crystal & space group & system & theory & remark & result \\
\hline
ZrPt3S8 & P-3m1 & - & v2-sregTM & doubtful: the gap is so narrow that the bands may be inverted & hole effective mass (harmonic mean over directions) 1.451 m₀ \\
Hf2Sn2S5Se3 & Pm & - & r²SCAN+D3(BJ) & doubtful: the gap is so narrow that the bands may be inverted & hole effective mass (harmonic mean over directions) 0.496 m₀ \\
ScInO3 & P63/mmc & - & PBEsol & doubtful & hole effective mass (harmonic mean over directions) 0.671 m₀ \\
ZnGa2S4 & Fd-3m & - & r2SCAN & - & hole effective mass (harmonic mean over directions) 0.693 m₀ \\
1:2 ordered perovskite Ba3MgTa2O9 & - & at 3 GPa & HSE06 & doubtful & hole effective mass (harmonic mean over directions) 1.227 m₀ \\
Sr2MgH6 & P-3m1 & +2% uniaxial strain along [11-20], other dimensions held & r2SCAN & doubtful & hole effective mass (harmonic mean over directions) 0.554 m₀ \\
Li3RhH6 & C2/m & - & MS1 & - & hole effective mass (harmonic mean over directions) 0.565 m₀ \\
Cs2NaCrI6 & P-3m1 & - & LDA & - & hole effective mass (harmonic mean over directions) 1.077 m₀; largest single-site spin moment (m_max) 2.859 Bohr magnetons \\
In2Al5P3As4 & R3m & at 3 GPa & r2SCAN & - & hole effective mass (harmonic mean over directions) 0.294 m₀ \\
SiO2 & P21/c & - & PBEsol & doubtful: it relaxed to a cell whose proportions differ from the given one's by over 8% & hole effective mass (harmonic mean over directions) 2.893 m₀ \\
C26H8F4N4S2 & P21/c & - & r2SCAN & doubtful: the result may have an error that comes from the set-up or the analysis & hole effective mass (harmonic mean over directions) 4.436 m₀ \\
RbCrSe2O8 & P-3 & - & r2SCAN & doubtful & hole effective mass (harmonic mean over directions) 8.623 m₀ \\
Mg3HgZn2S6 & Cm & - & r2SCAN & - & hole effective mass (harmonic mean over directions) 0.680 m₀ \\
Lu2SSe2 & Immm & - & mTASK & - & hole effective mass (harmonic mean over directions) 0.439 m₀ \\
Zn2SeO & P-4m2 & - & LDA & - & hole effective mass (harmonic mean over directions) 0.641 m₀; Hill shear modulus 27.80 GPa; E_VRH 77.00 GPa; stiffness matrix element C11 175.5 GPa; stiffness matrix element C12 101.8 GPa \\
Sc2O3 & Pbca & +3.6% biaxial strain in the (100) plane, other dimensions held & PBEsol & doubtful & hole effective mass (harmonic mean over directions) 1.504 m₀ \\